Calculated properties

Mg2Co2Ga [Immm]; PBEsol+DMFT; largest lasting moment of a d shell in the paramagnet: 0.378 μB; largest instantaneous moment of a d shell: 1.378 μB; mass enhancement of the quasiparticles: 1.809